DFT results

gaseous AsH2(hmds)⁺ (doublet, cation of: (bis(trimethylsilyl)amino)arsine) was studied in ωB97X-D3(BJ), where its net Hirshfeld charge on the As atom equals 0.42 e, its Hirshfeld charge on each terminal H atom bonded to the central As equals 0.05 e, its Hirshfeld charge on the bis(trimethylsilyl)amido ligand equals 0.48 e, its Hirshfeld atomic spin population of arsenic equals 0.35, its Hirshfeld spin population on each terminal H atom bonded to the central As equals 0.05 and its Hirshfeld spin population on the bis(trimethylsilyl)amido ligand equals 0.55.